crystal	space group	functional	bulk modulus K [GPa]
ZrPtS4	P2/m	PBE+D3(BJ)	41
HfVO₄	P2₁/c	MACE-MPA-0 (machine-learned potential)	217